Task: estimate the PBEsol result for Ba$_6$Ca$_7$ (space group C2/m, No. 12).
Answer: formation enthalpy 0.03 eV atom⁻¹

Task: estimate the r2SCAN result for Na$_8$Tl$_7$PbNi$_8$F$_{48}$ (space group P3, No. 143).
Answer: formation enthalpy -2.31 eV atom⁻¹

Q: What does r2SCAN give for SmIr$_3$P (space group I4mm, No. 107)?
A: The formation enthalpy is -0.87 eV atom⁻¹.

Q: What does r²SCAN+D4 give for Er$_2$SbCl$_2$ (space group P$\bar{3}$m1, No. 164)?
A: The formation enthalpy is -1.90 eV atom⁻¹.

Q: What does r2SCAN give for filled β-Mn-type Mo$_3$Ni$_2$N?
A: The formation enthalpy is -0.27 eV atom⁻¹.

Task: estimate the r2SCAN result for Co$_2$ZnSi (space group P4/mmm, No. 123).
Answer: formation enthalpy -0.27 eV atom⁻¹

Task: estimate the r²SCAN+rVV10 result for MgIn3 (space group Pm-3m).
Answer: formation enthalpy -0.07 eV atom⁻¹

Task: estimate the r2SCAN result for VCo2B4 (space group Immm).
Answer: formation enthalpy -0.51 eV atom⁻¹

Q: What does r²SCAN+D4 give for tantalum iridium tetratelluride (TaIrTe$_4$) (space group Pmn2$_1$, No. 31)?
A: The formation enthalpy is -0.43 eV atom⁻¹.

Q: What does r²SCAN+rVV10 give for RbBeBr$_3$ (space group C2/m, No. 12)?
A: The formation enthalpy is -1.54 eV atom⁻¹.

Q: What does r2SCAN give for Zr$_2$RhGe$_2$ (space group C2/m, No. 12)?
A: The formation enthalpy is -0.92 eV atom⁻¹.

Q: What does r2SCAN give for rubidium diuranate (Rb$_2$U$_2$O$_7$) (space group P2$_1$/c, No. 14)?
A: The formation enthalpy is -3.05 eV atom⁻¹.
Experimentally, Rb2U2O7 (phase not stated) has a formation enthalpy of -3232 kJ/mol (298.15 K, solution calorimetry).

Q: What does r²SCAN+rVV10 give for Ca$_2$Zn$_5$Ge (space group P2$_1$/m, No. 11)?
A: The formation enthalpy is -0.34 eV atom⁻¹.

Task: estimate the r²SCAN+rVV10 result for In$_9$SnTe$_6$ (space group I4/m, No. 87).
Answer: formation enthalpy -0.24 eV atom⁻¹

Task: estimate the r²SCAN+U result for HfTi$_2$O$_6$ (space group C2/m, No. 12).
Answer: formation enthalpy -3.44 eV atom⁻¹

Task: estimate the r2SCAN result for HgGaSbTe (space group R3m, No. 160).
Answer: formation enthalpy -0.21 eV atom⁻¹